Computed values

gas-phase reaction Ir(acac)3 + HF → IrF(acac)2 + Hacac, acac: acetylacetonato by r2SCAN-D4//PBE0-D3(BJ) (remark: not checked against measurements; the saddle lies below the separated products; the barrier from the reactants' complex may be much higher) -> single-step enthalpy barrier at 298 K from separated reactants 103.6 kJ/mol
amorphous In-Ga-Zn oxide (In:Ga:Zn = 5:1:6), O atom (neighbours Zn at 1.97 Å (which has 4 O), Zn at 2.06 Å (5 O), In at 2.09 Å (6 O)), defect-free, quenched sample 3, 1 eV broadening, energy scale calibrated to ZnO's measured peak by r2SCAN with half a core hole (remark: such values missed their lab check; a learned potential made the glass) -> leading-edge position of the O K-edge XAS at σ$_{abs}$ = 0.25 Mb 531.11 eV, absorption-weighted mean photon energy ⟨E⟩ at the O K edge from 528 to 548 eV 538.23 eV, energy position of peak 1 of 5 in the O K-edge X-ray absorption near-edge structure 532.9 eV, E$_{peak}$ (O K-edge XAS, 2nd of 5 peaks) 535.9 eV, position of the 3rd of 5 oxygen K-edge X-ray absorption peaks 538.2 eV, O K-edge NEXAFS peak position (4th of 5) 541.4 eV
first transition state in the aqueous cleavage of the Si-O bond of Si(OH)F2-OSiH3 (a cluster model of SiO2) by OH⁻ with N(CH3)4⁺, 3 further explicit waters, etchant at 1 mol/L, its parts already together, associative path; at this point: Si-O forms and 2 H transfers by ωB97M-V/SMD//B3LYP-D4 -> Wiberg bond index of the Si–O bond to the leaving group 0.72, intrinsic atomic orbital (IAO) charge on the Si center 1.98 e, q$_{IAO}$(leaving O) -1.02 e, bond order (Wiberg) of the nascent Si–O bond 0.23
Sb on In's site in free-standing monolayer InSe by r2SCAN+rVV10 with spin–orbit coupling (remark: such values missed their lab check) -> E(2+/+) - E$_{VBM}$ 0.04 eV, E$_{CBM}$ - E(2+/+) 2.01 eV, vacuum-referenced (+2/+1) charge transition level -6.20 eV, E(+/0) - E$_{VBM}$ 0.64 eV, E$_{CBM}$ - E(+/0) 1.41 eV, vacuum-referenced (+1/0) charge transition level -5.60 eV